According to r²SCAN, a Ga atom (neighbours O at 1.84, 1.86, 1.94, 2.11 and 2.17 Å; nearest metal Ga at 2.87 Å; 3.05 Å from the defect) at an O vacancy (charge +2; the missing O was bonded to 1 In and 2 Ga; nearest metals In at 2.4 Å, Ga at 2.4 Å, Zn at 2.7 Å, Zn at 2.8 Å and Zn at 3.0 Å) in amorphous In-Ga-Zn oxide (In:Ga:Zn = 1:2:1) (remark: not checked against measurements; a learned potential made the glass; without the cell's charged background, about 0.2 eV higher per unit of positive charge; with the core hole its sign may differ) has an initial-state gallium 1s core-electron binding energy minus its mean value in the film without defects of 0.10 eV and an initial-state contribution to the Ga 1s binding energy shift, referenced to the same atom with no defect present of 0.41 eV.